Calculated properties

At the r²SCAN+rVV10 shifted to the HSE06 gap level, C9H18ClNO2 (space group P21) shows a long-wavelength refractive index of 1.60, a high-frequency dielectric constant ε∞ of 2.56, a n(589 nm) of 1.61, a long-wavelength refractive-index anisotropy of 0.049, a Δn(589 nm) of 0.051 and an Abbe coefficient of 63.

According to r²SCAN+rVV10 shifted to the HSE06 gap, Ac2MgN2I2 (space group I4/mmm) has a long-wavelength refractive index of 2.34, a high-frequency dielectric constant ε∞ of 5.50, a n(589 nm) of 2.46, a long-wavelength refractive-index anisotropy of 0.079, a Δn(589 nm) of 0.093 and an optical absorption edge at 1 μm⁻¹ (direct transitions only) of 2.73 eV.

According to r²SCAN+U shifted to the HSE06 gap, Co2(PO4)(OH) (space group Pnnm) has a long-wavelength refractive index of 1.69, a high-frequency dielectric constant ε∞ of 2.86, a n(589 nm) of 1.71, a long-wavelength refractive-index anisotropy of 0.012, a Δn(589 nm) of 0.014 and an Abbe coefficient of 49.

According to r²SCAN shifted to the HSE06 gap, CsH₂InO₈P₂ (space group P1̄) has a long-wavelength refractive index of 1.61, a high-frequency dielectric constant ε∞ of 2.59, a n(589 nm) of 1.62, a long-wavelength refractive-index anisotropy of 0.020, a Δn(589 nm) of 0.020 and an Abbe coefficient of 74.

According to r²SCAN shifted to the HSE06 gap, F₆PbPt (space group R3̄m) has a long-wavelength refractive index of 1.81, a high-frequency dielectric constant ε∞ of 3.27, a n(589 nm) of 1.84, a long-wavelength refractive-index anisotropy of 0.071, a Δn(589 nm) of 0.074 and an Abbe coefficient of 40.

At the r²SCAN shifted to the HSE06 gap level, Ag₂F₈HgTc (space group P2/m) shows a long-wavelength refractive index of 1.70, a high-frequency dielectric constant ε∞ of 2.90, a n(589 nm) of 1.74, a long-wavelength refractive-index anisotropy of 0.115, a Δn(589 nm) of 0.140 and an Abbe coefficient of 21.

According to r²SCAN+rVV10 shifted to the HSE06 gap, RbTe₃TmZn (space group Cmcm) has a long-wavelength refractive index of 2.55, a high-frequency dielectric constant ε∞ of 6.48, a n(589 nm) of 2.81, a long-wavelength refractive-index anisotropy of 0.170, a Δn(589 nm) of 0.294 and an optical absorption edge at 1 μm⁻¹ (direct transitions only) of 2.34 eV.

According to r²SCAN+rVV10 shifted to the HSE06 gap, Bi₂I₂SSe (space group Pm) has a long-wavelength refractive index of 2.91, a high-frequency dielectric constant ε∞ of 8.46, a n(589 nm) of 3.35, a long-wavelength refractive-index anisotropy of 0.243, a Δn(589 nm) of 0.397 and an optical absorption edge at 1 μm⁻¹ (direct transitions only) of 2.37 eV.

At the r²SCAN shifted to the HSE06 gap level, Al₂GeS₄ (space group C2/m) shows a long-wavelength refractive index of 2.94, a high-frequency dielectric constant ε∞ of 8.66, a n(589 nm) of 3.48, a long-wavelength refractive-index anisotropy of 0.406, a Δn(589 nm) of 0.790 and an optical absorption edge at 1 μm⁻¹ (direct transitions only) of 2.14 eV.

At the r²SCAN+rVV10 shifted to the HSE06 gap level, C₄H₁₆Cl₄N₂O₂Pd (space group P2₁/c) shows a long-wavelength refractive index of 1.72, a high-frequency dielectric constant ε∞ of 2.94, a n(589 nm) of 1.75, a long-wavelength refractive-index anisotropy of 0.079, a Δn(589 nm) of 0.092 and an Abbe coefficient of 28.

According to r²SCAN+rVV10 shifted to the HSE06 gap, C₁₈H₃₄B₂FeN₂ (space group P1̄) has a long-wavelength refractive index of 1.66, a high-frequency dielectric constant ε∞ of 2.75, a n(589 nm) of 1.68, a long-wavelength refractive-index anisotropy of 0.071, a Δn(589 nm) of 0.085 and an Abbe coefficient of 46.

According to r²SCAN+rVV10 shifted to the HSE06 gap, KEuHgSb (space group F-43m) has a long-wavelength refractive index of 3.79, a high-frequency dielectric constant ε∞ of 14.4, a n(589 nm) of 3.89, an optical absorption edge at 1 μm⁻¹ (direct transitions only) of 1.37 eV, a computed E_onset − Eg of 0.28 eV and an optical absorption edge at 10 μm⁻¹ (direct transitions only) of 1.39 eV.

At the r²SCAN shifted to the HSE06 gap level, La2MgO4 (space group I4/mmm) shows a long-wavelength refractive index of 2.05, a high-frequency dielectric constant ε∞ of 4.19, a n(589 nm) of 2.09, a long-wavelength refractive-index anisotropy of 0.098, a Δn(589 nm) of 0.103 and an Abbe coefficient of 37.

According to r²SCAN shifted to the HSE06 gap, CsZnPO4 (space group P21/c) has a long-wavelength refractive index of 1.61, a high-frequency dielectric constant ε∞ of 2.58, a n(589 nm) of 1.62, a long-wavelength refractive-index anisotropy of 0.004, a Δn(589 nm) of 0.005 and an Abbe coefficient of 69.

According to r²SCAN+rVV10 shifted to the HSE06 gap, C4H2O4 (space group P21/m) has a long-wavelength refractive index of 1.86, a high-frequency dielectric constant ε∞ of 3.45, a n(589 nm) of 1.92, a long-wavelength refractive-index anisotropy of 0.573, a Δn(589 nm) of 0.642 and an Abbe coefficient of 20.

At the r²SCAN+rVV10 shifted to the HSE06 gap level, CsScSe₄ (space group P4/nbm) shows a long-wavelength refractive index of 2.75, a high-frequency dielectric constant ε∞ of 7.58, a n(589 nm) of 3.21, a long-wavelength refractive-index anisotropy of 0.623, a Δn(589 nm) of 1.000 and an optical absorption edge at 1 μm⁻¹ (direct transitions only) of 2.26 eV.